Computed values

trigonal Ca₂SrS₃ in P3̄m1 | optB88-vdW | CBM effective mass: 0.41 mₑ
monoclinic Si₂AsN₃ in P2₁ | rev-vdW-DF2 (remark: doubtful) | CBM effective mass: 0.74 mₑ